Simulation summary

A C atom (in C10H10O3Sc; bonded to H, O and 2 C; one of 2 alike) of the adsorbed product of the step O-Sc(C5H5)2* + O3 → O-Sc(C5H5)(C5H5O3)* (earlier: ScCp3 binds at O-H and loses Cp as CpH) on (101) face of alpha-cristobalite SiO2 carrying 4.9 hydroxyls per square nanometre as single silanols (coverage = 0.61/nm2) was studied in PBEsol ΔSCF on r²SCAN+rVV10 geometries (remark: its lab check passed, but had no case like this; the product may have lower forms), where its E_B(C 1s) (adsorbate-free surface E_vac = 0, calibrated to one experimental line) equals 291.68 eV. Within r²SCAN+rVV10 on rescaled r²SCAN geometries, O_i in orthorhombic Mo2C (space group Pbcn) (preferred site, O from H2O with H2 evolution) (remark: not checked against measurements; the lowest interstitial has a host atom off its site, which may take a high barrier to reach; in the undisturbed crystal it would dissolve less, bind to vacancies more strongly and perhaps move faster) is found to have a solution energy without ZPE correction of 1.94 eV and a solution energy including r2SCAN zero-point energy of 1.75 eV. A N_O-C_O pair in corundum (Al2O3) (charge +2, C1 symmetry, atom: the defect's C, with 1 N, 1 O and 3 Al as neighbours) was studied in r2SCAN, where its largest eigenvalue of the on-site force-constant matrix (all other atoms held fixed) equals 35.6 eV/Å², its middle eigenvalue of the on-site force-constant matrix with all other atoms held fixed equals 19.6 eV/Å² and its self-force constant along the softest principal axis with the rest of the lattice frozen equals 14.5 eV/Å². Within HSE06 ΔSCF on r²SCAN+rVV10 geometries, a Ta atom (bonded to 5 Cl, and to O of the surface) of intact adsorbed TaCl5 on bare MgO(100) (coverage 0.71 per nm²) (remark: its lab check passed, but had no case like this; its calibration, in a metal, may not carry over; a bond of the surface opens; less sure, as electrons probably drifted into a level that the hole pulls down; less sure for a transition metal in a compound) is found to have an E_B(Ta 4f7/2) (adsorbate-free surface E_vac = 0, calibrated to one experimental line) of 31.41 eV. Within PBEsol, Ag segregated to the (21-31) twin boundary of hcp Ru (1 solute atom per 0.93 nm²) (remark: only its sign in r2SCAN was checked against measurements) is found to have a Rice-Wang embrittlement energy per solute atom, signed negative for embrittlers and positive for cohesion enhancers, solute at its lowest-energy site on either fracture surface of -1.68 eV. Within r2SCAN, a Ga atom (bonded to 5 O; 3.90 Å from the defect) at an O vacancy holding two H (charge +2; as one H on metal and a hydroxyl; the missing O was bonded to 2 In and 1 Zn; nearest metals In at 1.8 Å, Zn at 2.5 Å, Zn at 2.7 Å, In at 2.8 Å and Zn at 3.2 Å) in amorphous In-Ga-Zn oxide (In:Ga:Zn = 2:1:2) (remark: such values missed their lab check; a learned potential made the glass; the structure isn't a minimum in HSE06; includes a lasting rearrangement of the glass) is found to have a ⁷¹Ga QCC (C_Q) of -17.3 MHz and an EFG asymmetry parameter η of 0.08. Within PBEsol (partly with r²SCAN force constants) + T-matrix and Boltzmann transport, P on O's site in rutile SnO2 (space group P42/mnm) (charge +3, P relaxed off the site, like an interstitial beside a vacancy, no free-carrier scattering, 1e20 defects/cm³, 300 K, relaxation-time approximation) (remark: the same calculation in r2SCAN missed its lab check on dopants that give free carriers; the defect's scattering is probably a little low) is found to have an upper cutoff frequency for 50% of the cumulative phonon thermal conductivity of 2.7 THz and a MFP below which phonons contribute 50% of the lattice thermal conductivity of 20 nm. Within LAK on r²SCAN geometries, an O atom (bonded to 1 In and 3 Zn; 2.81 Å from the defect) at interstitial H (charge -1; as H on metal; nearest metals Zn at 1.6 Å, Zn at 1.7 Å, Ga at 2.5 Å, Zn at 2.5 Å and Ga at 3.0 Å) in amorphous In-Ga-Zn oxide (In:Ga:Zn = 2:1:3) (remark: such values missed their lab check; a learned potential made the glass; usually not the lowest form at this charge) is found to have an oxygen-17 quadrupolar coupling C_Q of -3.07 MHz. The band of the antisymmetric C-H stretch of CH3 bonded to C (2 modes per cell) at the reacting site after the step Si-H* + Ru(EtCp)(dmpd) → Si-Ru(EtCp)* + Hdmpd (dmpd = 2,4-dimethylpentadienyl) on Si(100)-(2×1) with the dangling bond of each dimer atom saturated by H (cell area 1.2 nm²) was studied in rev-vdW-DF2 (remark: the product may have lower forms), where its harmonic freq. (intensity-weighted avg.) equals 3008 1/cm. the aqueous cleavage of the Si-Si bond of Si(SiH3)(OH)2-SiH3 (a cluster model of silicon) by F⁻ (1 further explicit water, etchant at 1 mol/L, associative path) was studied in LC-ωPBE-D3(BJ)/SMD//B3LYP-D4 (remark: this method missed its lab check; the change with temperature is unreliable; with so few waters the barrier may be far off), where its common logarithm of the transition-state theory (TST) rate per bond per second in 1 molar etchant at 80 °C equals 9.1. an unsupported (010) nanosheet comprising 6 cationic layers of orthorhombic Pca21-Hf0.5Zr0.5O2 (polar axis along c, alternating Hf/Zr layers, 2 extra O per 27 Å² on each face, bound as peroxide) was studied in r²SCAN+rVV10 (remark: not checked against measurements; the k-mesh can miss a band edge), where its ionization energy of the surface with the higher vacuum level equals 7.99 eV, its ionisation potential referenced to the lower of the two faces' vacuum levels equals 6.83 eV, its electron affinity of the surface with the higher vacuum level equals 5.03 eV and its lower-vacuum-level-side electron affinity equals 3.86 eV. The recoil ejection of H from the surface of initially clean Mo(110) with 21.5 H atoms added per nm² (outermost H atom with 2 H-Mo bonds to the surface, 2.728 eV recoil along the outward surface normal, 0.84 nm² cell, 0 K, single trajectory) was studied in r²SCAN molecular dynamics, where its maximum restoring force F_max on H equals 2.08 eV/Å, its height gained by the hydrogen atom at the force maximum equals 0.80 Å, its ejection angle from the surface normal as the H clears the surface equals 20 °, its kinetic energy of H parallel to the surface at the moment of escape equals 0.02 eV, its instantaneous kinetic energy of the substrate atoms as the H breaks clear equals 0.10 eV and its max. displacement in the slab as the H gets clear equals 0.35 Å.